Computed values

Formula	Space group	Functional	Remark	Result
As2CuNi	P-3m1, No. 164	r2SCAN	-	calculated density 7.51 g/cm^3; energy relative to the most stable decomposition products 56 meV per atom; cohesive energy Ec 3.73 eV/atom; N(EF) 0.34 per eV per atom
ordered W0.5Mo0.5Se2	Pm, No. 6	r2SCAN+rVV10	-	rigidity modulus 35 GPa; elastic modulus 85 GPa
AgCuNa2PdPt	Cm, No. 8	r2SCAN	-	mean atomic volume 17.6 Å^3/atom
SbTe2Zn3(010) slab	Cc, No. 9	r2SCAN+rVV10	-	specific surface energy 0.40 J/m^2
CsPb3O6	Cmcm	r2SCAN	-	calculated density 6.37 g/cm^3; energy relative to the most stable decomposition products 65 meV per atom; cohesive energy Ec 3.71 eV/atom; N(EF) 0.12 per eV per atom
Cs6F7O11SbTe5	P-1, No. 2	HSE06	-	calculated direct gap Eg^dir 5.01 eV; bandgap calculated with spin–orbit coupling (SOC) 4.98 eV
As4FeNiO8	P-4b2, No. 117	r2SCAN+U	-	rigidity modulus 27 GPa; elastic modulus 72 GPa
Gd7HO15Sc8Sr	Cm, No. 8	r2SCAN	the magnetic order is undecided	maximum local magnetic moment 6.87 μB; Js 0.14 T; energy of the lowest non-ferromagnetic order relative to the ferromagnetic state -5 meV per magnetic atom
hollandite BaO12Ti6(100) slab	I4/m, No. 87	r2SCAN+U	-	IP 3.42 eV
Ba2LuH3O2	Cccm	r2SCAN	-	calculated direct gap Eg^dir 3.65 eV
Hf3N4	Pnma, No. 62	r2SCAN	-	formation energy per atom -1.87 eV/atom
ordered Cd0.75Zn0.25O	Pmn21, No. 31	r2SCAN+rVV10	-	rigidity modulus 44 GPa; elastic modulus 120 GPa